DFT results

rhombohedral ZnGaAsS (space group R3m, #160) / DFT (r2SCAN) / shear modulus 42 GPa / elastic modulus 106 GPa
InAlP2 (space group I-42d) / r2SCAN+rVV10 / shear modulus 42 GPa / elastic modulus 107 GPa
Cd4Se3S (space group Pmn21) / DFT (r2SCAN) / shear modulus 15 GPa / elastic modulus 42 GPa
orthorhombic NbGaSi (space group Cmcm, #63) / r2SCAN+D4 / shear modulus 116 GPa / elastic modulus 281 GPa
tetragonal Cs4ZnBeSn2Te8 (space group P42/nnm, #134) / r2SCAN+rVV10 / shear modulus 12 GPa / elastic modulus 30 GPa
Mo2AlSi3 (space group P3112) / DFT (r2SCAN) / shear modulus 156 GPa / elastic modulus 375 GPa
trigonal AgScP2Se6 (space group P-31c, #163) / r2SCAN+rVV10 / shear modulus 16 GPa / elastic modulus 40 GPa
tetragonal YAg3OBr4 (space group P4/nmm, #129) / DFT (r2SCAN) / shear modulus 14 GPa / elastic modulus 39 GPa
hexagonal YHS (space group P-6m2, #187) / DFT (r2SCAN) / shear modulus 74 GPa / elastic modulus 177 GPa
AgAuHg (space group P3m1) / r2SCAN+rVV10 / shear modulus 18 GPa / elastic modulus 50 GPa
tetragonal Ca4In2N (space group I41/amd, #141) / DFT-PBEsol / shear modulus 36 GPa / elastic modulus 85 GPa
orthorhombic Lu2CrTh3O12 (space group Cmme, #67) / DFT (r2SCAN) / shear modulus 58 GPa / elastic modulus 158 GPa
rock-salt SnAs (space group Fm-3m) / DFT (r2SCAN) / shear modulus 42.8 GPa / elastic modulus 107 GPa
MgCoCrO4 (space group Imma) / r2SCAN+U / shear modulus 79 GPa / elastic modulus 208 GPa
hexagonal HfTaN2 (space group P63/mmc, #194) / DFT (r2SCAN) / shear modulus 147 GPa / elastic modulus 381 GPa
cubic MnPt3O4 (space group Pm-3n, #223) / r2SCAN+U / shear modulus 39 GPa / elastic modulus 111 GPa
orthorhombic SiC3 (space group Pnnm, #58) / r2SCAN+rVV10 / shear modulus 134 GPa / elastic modulus 337 GPa
Ra2U2O7 (space group Fd-3m) / r2SCAN+U / shear modulus 55 GPa / elastic modulus 143 GPa
orthorhombic La2RuN3 (space group Immm, #71) / r2SCAN+rVV10 / shear modulus 87 GPa / elastic modulus 221 GPa
tetragonal NbMoO4 (space group P-421m, #113) / r2SCAN+U / shear modulus 87 GPa / elastic modulus 232 GPa
ScInS2 (space group R-3m) / DFT (r2SCAN) / shear modulus 30 GPa / elastic modulus 75 GPa
rhombohedral silver metaniobate (space group R-3, #148) / DFT (r2SCAN) / shear modulus 19 GPa / elastic modulus 54 GPa
InSn4Sb7 (space group P3m1) / r2SCAN+rVV10 / shear modulus 13 GPa / elastic modulus 33 GPa
cubic IrBe2Al (space group Fm-3m, #225) / DFT (r2SCAN) / shear modulus 46.3 GPa / elastic modulus 128 GPa
orthorhombic BaYbHf2O6 (space group Pmn21, #31) / DFT (r2SCAN) / shear modulus 89 GPa / elastic modulus 226 GPa
triclinic TbMo5ReSe2S6 (space group P1, #1) / DFT (r2SCAN) / shear modulus 41.1 GPa / elastic modulus 106 GPa
rhombohedral Ti3Mn4Co5Ge4 (space group R3m, #160) / DFT (r2SCAN) / shear modulus 111 GPa / elastic modulus 274 GPa
cubic perovskite BaNbO3 (space group Pm-3m) / r2SCAN+rVV10 / shear modulus 102 GPa / elastic modulus 259 GPa
cubic ZnIn6As4Se4 (space group F-43m, #216) / r2SCAN+rVV10 / shear modulus 24 GPa / elastic modulus 63 GPa
orthorhombic Be2B2O5 (space group Cmc21, #36) / DFT (r2SCAN) / shear modulus 151 GPa / elastic modulus 356 GPa
monoclinic mercury(II) metavanadate (space group C2/m, #12) / r2SCAN+D4 / shear modulus 34.2 GPa / elastic modulus 88.1 GPa
rocksalt indium mononitride / DFT (r2SCAN) / shear modulus 110 GPa / elastic modulus 275 GPa